Calculated properties

hybrid DFT (HSE06) gives Hg substituting for In in In4AlAs5 (space group I-4) (1 in 16) a calculated gap between filled and empty levels of 0.000 eV.
hybrid DFT (HSE06) predicts that a neutral As-site vacancy in InGa3AsSb3 (space group Pmm2, #25) (calculated in a cell of 32 atoms) has a calculated gap between filled and empty levels of 0.000 eV.
hybrid DFT (HSE06) predicts that a neutral Si vacancy (next to 1 Ge, 1 Si and 2 Sn) in Sn2Ge11Si3 (space group Pm) (32-atom cell) has a calculated gap between filled and empty levels of 0.000 eV.
hybrid DFT (HSE06) gives a neutral Cs vacancy (site 1 of 2) in Cs2GeSe4 (space group P-1) (28-atom cell) a calculated gap between filled and empty levels of 0.000 eV.
BEEF-vdW gives a neutral Se vacancy (site 1 of 8) in Hf2ZrTiSe8 (space group P3m1) (36-atom cell) a calculated gap between filled and empty levels of 0.000 eV.
hybrid DFT (HSE06) gives a neutral Se-site vacancy (site 3 of 5) in SnGe7Se7Te (space group Pmm2, #25) (calculated in a cell of 32 atoms) (remark: doubtful: the step to a band edge, which was taken from another method's bands, may not hold here) a calculated gap between filled and empty levels of 0.000 eV.
DD-RSH-CAM gives an Ag dopant on a Zn site in BaZn2B2O6 (space group P-1, #2) (1-in-6 replacement) a calculated gap between filled and empty levels of 3.824 eV, a net spin moment of the cell of 1 μB and a largest spin moment on one atom of 0.546 μB.
DD-RSH-CAM gives a Ge dopant on an As site (site 1 of 2) in Ga5As3Se3 (space group Pmm2, #25) (1-in-12 replacement) a calculated gap between filled and empty levels of 0.000 eV.